First-principles data

r2SCAN meta-GGA run on AuCa (#63), (010) facet, outermost layer Ca, subsurface Au finished: E_vac − EF = 2.62 eV